DFT results

crystal	symmetry	case	theory	remark	result
gas-phase reaction CrCl3 → CrCl2 + Cl	-	-	a collision-limit estimate on CCSD(T)//PBE0-D3(BJ)	not checked against measurements; a large T1 diagnostic	upper limit of log10 k∞ (k∞ in s⁻¹) at 200 °C -14.3; upper limit of log10 k∞ (k∞ in s⁻¹) at 300 °C -8.9; upper limit of log10 k∞ (k∞ in s⁻¹) at 400 °C -5.1
the gas-phase dissociation Hf(NH2)4 → Hf(NH2)3 + NH2	-	-	CCSD(T)//ωB97X-D3(BJ)	not checked against measurements	ΔE_diss(0 K) 4.55 eV
gaseous SnF4(NHMe2)⁻	-	doublet, anion of: (dimethylamine)tetrafluorotin	ωB97X-D3(BJ)	-	shortest Sn–F bond length (central atom to ligand) 2.019 Å; longest centre–ligand distance r_max(Sn–F) 2.040 Å; Sn–N separation 2.302 Å; narrowest F–Sn–F angle 88 degrees; widest F–Sn–F angle 163 degrees; smallest ∠(F–Sn–N) 77 degrees
amorphous mixed oxide of indium, gallium and zinc in the atomic proportions 5:1:3	-	In atom (bonded to 6 O; 3.84 Å from the defect) at an O vacancy holding one H (charge -1; as H on metal; the missing O was bonded to 1 Ga and 2 Zn; nearest metals In at 1.6 Å, In at 1.8 Å, Zn at 1.9 Å, Zn at 3.5 Å and In at 3.6 Å)	r²SCAN	not checked against measurements; a learned potential made the glass; it may ionize in a larger cell; metals trap two of the electrons, and in HSE06 such forms are almost never as stable as charge +1; without the cell's charged background, about 0.2 eV higher per unit of positive charge; with the core hole its sign may differ	initial-state In 1s core-level shift (CLS) from the mean In binding energy in the defect-free film -0.04 eV; initial-state ΔBE(In 1s) vs. the same atom without the defect 0.04 eV
tantalum at the (10-11)[1-210] symmetric tilt grain boundary in hcp ruthenium	-	one segregated atom for every 0.66 nm² of boundary	GGA-PBEsol	the same calculation in r2SCAN missed its lab check	ΔE_seg for the most stable segregation site, bulk Ru substitutional reference (negative = attractive) -0.40 eV
clean (100)-oriented TiN surface	-	reaction Ru(chd)(CO)3 → C9H7O3Ru* + H* (by C-H scission, on the surface's metal atoms; Ru(chd)(CO)3 = tricarbonyl(1,3-cyclohexadiene)ruthenium), A = 1.16 nm², P = 10 Pa	transition-state theory on optB88-vdW//r2SCAN+rVV10	r2SCAN+rVV10 missed its lab check on sticking probabilities; a higher saddle may lie on the way	E_a(from adsorbed state, 250 °C) in the Arrhenius rate law 1.05 eV; log10(k/s⁻¹) from the adsorbed state at 250 °C 4.5; log10 of the reverse rate constant in s⁻¹ at 250 °C 4.4; log10 of the reactive sticking coefficient at 250 °C -3.4
GaN	P63mc	As on N's site at the threading mixed (a+c) dislocation, Burgers vector 1/3⟨11-23⟩, line along [0001], glide plane (1-100), lowest core structure found, one defect per 10.4 Å of line	r²SCAN	-	As nearest-neighbour distance at the dislocation core (q = 0) 2.02 Å; q_Löwdin(As) at the dislocation core, defect charge q = 0 0.21 e; distance from the dislocation core center to the most stable site, q = 0 3.6 Å; excess Voronoi volume of its most stable site in the clean dislocation core, for charge state 0 15.9 %
ZnO (P63mc) with Si on 2.08% of the Zn sites (8.8×10²⁰ cm⁻³)	-	periodic array of neutral dopants, at the undoped r2SCAN lattice, no spin-orbit coupling	r²SCAN	the same calculation in HSE06 missed its lab check	Fermi energy referenced to the VBM 2.625 eV; blue shift of the absorption edge 1.570 eV; optical effective mass of electrons m*_opt 0.528 m_e; unscreened Drude plasma energy 2.15 eV
clean Cu(111) surface	-	surface Cu atom (bonded to 9 Cu, and to Cl of the adsorbate; level with the adsorbate-free surface's top heavy atom; one of 4 alike) beside reacted Si(nPr)Cl3 (split into C3H7Cl2Si (on Cu) and Cl (on Cu)), surface coverage 1.14 nm⁻²	RPBE ΔSCF on r2SCAN+rVV10 geometries	its lab check passed, but had no case like this; other products may be lower	Cu 2p3/2 XPS peak position on a Fermi-referenced binding-energy scale calibrated with one measured line 932.58 eV; ΔBE(Cu 2p3/2) vs. the substrate peak -0.23 eV
NMe3 adsorbed on β-Si3N4(0001) with 6.0 F and 6.0 NH per nm²	-	coverage 0.67 per nm², intact	rev-vdW-DF2//r2SCAN+rVV10	not checked against measurements	adsorption energy, defined as E(adsorbate/surface) − E(surface) − E(free adsorbate) -0.46 eV
unsupported (001) nanosheet of 6 cation layers taken from the θ polymorph of Al2O3 (C2/m)	-	indexed with a = 11.8 Å, b = 2.9 Å, c = 5.6 Å, (2×1) slab, each surface with 5 adsorbed H2O per 34 Å²	PBEsol on r2SCAN+rVV10 geometries	not checked against measurements; some molecules are loosely bound and turn easily; sensitive to the arrangement of H	unsigned vacuum potential jump ΔV_vac between opposite faces 0.01 eV
the reaction RhCl(CO)2* → RhCl(CO)* + CO* on Rh(111) precovered with 6.0 H per nm²	-	1.01 nm² cell	r2SCAN+rVV10//rev-vdW-DF2	the same calculation in rev-vdW-DF2 missed its lab check on clean surfaces' barriers; the saddle has no imaginary mode on a rigid slab; the saddle is mainly another motion than the bond's breaking; the slab's lower magnetic state isn't used	reaction barrier measured from the adsorbed reactant 0.15 eV; transition-state energy relative to the gas-phase reactant -3.75 eV; coverage-induced shift of the transition-state energy from its clean-surface value, both relative to the gas phase 0.07 eV
diamond cubic elemental silicon	No. 227	Sr_Si defect	HSE	a charge may not be stable	lowest stable defect charge state -2 e
Al/Ni-terminated NiAl(110): AlH3(N(CH3)3)* -> AlH3* + N(CH3)3*	-	-	RPBE//rev-vdW-DF2	only an estimate, as no saddle converged	reaction barrier measured from the adsorbed reactant 0.64 eV; transition-state energy relative to the gas-phase reactant -0.42 eV
reaction hfac* → CF2C(O)CHC(CF3)O* + F* on Al-terminated θ-CuAl2(001)	-	hfac: hexafluoroacetylacetonate	harmonic transition-state theory on rev-vdW-DF2	this method missed its lab check on barriers	log10 k_b (s⁻¹ per site, unit coverages) at 300 °C -6.4
low-density non-crystalline InGaZnO4 (mass density 5.24 g/cm³)	-	O atom (bonded to 1 In, 1 Ga and 1 Zn at 1.81 to 2.09 Å), quenched sample no. 7, free of defects	r2SCAN with semicore states	such values missed their lab check; a learned potential made the glass	NQCC C_Q for ¹⁷O 5.12 MHz
P63mc phase of GaN incorporating 2.7×10²¹ Sn atoms per cm³ in place of 6.25% of its Ga atoms	-	non-SOC calculation, ordered array of neutral impurities, host at its undoped r2SCAN lattice constants	LAK on r2SCAN geometries	not checked against measurements; the Fermi level is uncertain	Fermi level relative to the conduction band minimum 1.693 eV
the reaction PF3* → PF2* + F* on Ni/Si-terminated NiSi(111)	-	-	rev-vdW-DF2	-	stretched P-F bond length in the TS geometry (bond breaking) 1.96 Å; modulus of the imaginary harmonic frequency of the transition structure on a rigid slab 176 1/cm; q_Bader(ads) at the TS -0.40 e; zero-point energy correction to the forward activation energy -0.05 eV
polar orthorhombic (Pca21) Hf0.5Zr0.5O2 with Ti on 12.5% of the cation sites	-	stress-free, one quasi-random Hf14Zr14Ti4O64 cell, single domain, axis 1 the long one and 3 along the polarization as counted from fluorite	r²SCAN	not checked against measurements; functionals disagree widely	d33,f with in-plane substrate clamping, along c -6.26 pm/V
TiPt8 intermetallic	No. 139	-	r²SCAN	not checked against measurements	contribution of open sheets to the total Fermi surface area 52 %; contribution of closed electron sheets to the total Fermi surface area 31 %; contribution of closed hole sheets to the total Fermi surface area 17 %
Si nitride Si-N bond cleavage by HF + H3O⁺ (Si(NHSiH3)2(NH2)-NH2 cluster, water as solvent)	-	3 further explicit waters, etchant at 1 mol/L, its parts already together, a second alternative to the lowest path found, associative path	PBE0-D3(BJ)/SMD//B3LYP-D4	this method missed its lab check; rough, as a constrained structure stands in for a saddle; ωB97M-V's Si-N barriers are far below those from measured etch rates	Δ‡G at 25 °C (greatest increase from the reactants or any preceding local minimum) 43.3 kJ/mol
Cl in place of one Si atom in the top plane of the Si-terminated PtSi(011) surface	-	axes b < a < c, Cl relaxes off the site	RPBE on rescaled rev-vdW-DF2 geometries	the same calculation in rev-vdW-DF2 missed its lab check on pure metals; metastable, as the impurity lies lower away from the site	energy to replace one silicon atom with chlorine, referred to gaseous HCl less half a molecule of H2 and to solid silicon 0.24 eV; segregation energy relative to the equivalent site 5.1 Å below the surface (negative if this site is favored) -3.24 eV
(101) surface of α-cristobalite SiO2 with a single-silanol density of 4.9 nm⁻²	-	C atom (in C5H14InO; bonded to H, O and 2 C) of reacted InMe2(OiPr) (turned into C5H14InO (with H from the slab, on O)), surface coverage 0.61 nm⁻²	r2SCAN+rVV10	other products may be lower	r(C-H) 1.09 Å; r(C-O) 1.46 Å; shortest C–C bond 1.51 Å; longest C–C bond length 1.52 Å; height h above the top non-H atom of the adsorbate-free slab 2.3 Å
reactant complex (RC) for the ligand-exchange reaction RhCl(PF3)2 + Al(CH3)3 → Rh(CH3)(PF3)2 + Al(CH3)2Cl in the gas phase	-	total electron spin 0	ωB97M-V//ωB97X-D3(BJ)	not checked against measurements	ΔH_298 with respect to the isolated reactants -135.9 kJ/mol
gas-phase reaction Cr(CO)5(NCMe) → Cr(CO)5 + MeCN	-	NCMe: acetonitrile	a collision-limit estimate on r2SCAN-D4//PBE0-D3(BJ)	not checked against measurements	upper limit of log10 k∞ (k∞ in s⁻¹) at 200 °C 3.6; upper limit of log10 k∞ (k∞ in s⁻¹) at 300 °C 6.2; upper limit of log10 k∞ (k∞ in s⁻¹) at 400 °C 8.0
the gas-phase reaction Mo(CO)3 → Mo(CO)2 + CO	-	-	CCSD(T)//PBE0-D3(BJ)	-	bond strength as the dissociation enthalpy at T = 298 K 247.6 kJ/mol
perovskite SrHfO3 with 1 Sc for Hf and 1 F for O in 8 formula units	-	lowest arrangement found, stress-free, space group P1, pseudocubic axes a ≤ b ≤ c	PBEsol on r2SCAN+rVV10 geometries	not checked against measurements	mean Born effective charge Z*_aa of Sc 4.57 e; mean Born effective charge Z*_bb of Sc 3.61 e; average Born effective charge of Sc along the c axis 4.64 e; mean Born effective charge Z*_aa of O -2.74 e; mean Born effective charge Z*_bb of O -2.61 e; average Born effective charge of O along the c axis -2.74 e
the gas-phase reaction GaEt3(SMe2) → GaEt3 + Me2S	-	-	a collision-limit estimate on ωB97M-V//PBE0-D3(BJ)	not checked against measurements	upper limit of log10 k∞ (k∞ in s⁻¹) at 200 °C 12.1
cubic aluminum monophosphide	-	Ta_Al defect	r²SCAN	the spin is unsure	unpaired-electron count n_unp at a net charge of +2 0.0; unpaired-electron count n_unp at a net charge of +1 1; unpaired-electron count n_unp at a net charge of 0 2; m_loc(Ta), q = +1, PAW-sphere projection 0.62 μB; m_loc(Ta), q = 0, PAW-sphere projection 1.14 μB
rhodium aluminide	No. 221	V_Al defect	r²SCAN	not checked against measurements	activation volume for migration 6.8 Å^3; attempt frequency from Vineyard theory 2.9 THz; modulus of the transition state's imaginary vibrational frequency 6.2 THz
aqueous [TiOCl2(OH)2]²⁻	-	distorted trigonal bipyramidal, singlet	B3LYP-D4/C-PCM with no outer waters	-	min. bond length (Ti-Cl) 2.433 Å; largest titanium–chlorine bond distance 2.557 Å; Ti–O(oxo) bond distance 1.674 Å; Ti–O(hydroxide) bond distance 1.929 Å
extra O atom at an interstitial site in an Pt(111)/a-HfO2/Pt(111) sandwich	-	at interface 1, 1.7 Å away from the last atomic plane of the electrode, 9.9×10¹³ cm⁻²	GGA-PBEsol	one site in one model; the defect moves or rebonds away from this site; includes a wider rearrangement of the stack; not checked against measurements	formation energy at the metal gate Fermi level, chemical potential from O2 molecules -1.42 eV